crystal	space group	case	method	result
ordered Mo0.5W0.5Ru2Co	P-6m2, no. 187	ε_biax = -1% in the (0001) plane	revPBE	computed E_gap 0.00 eV
ordered In0.5Ga0.5S0.5Se0.5	P-6m2, no. 187	biaxially strained by +1.5% in the (0001) plane, cell otherwise fixed	PBE+D3(BJ)	mean NN distance 2.525 Å; shortest In–neighbor distance in the first coordination shell 2.624 Å; maximum distance from In to its first-shell neighbors 2.787 Å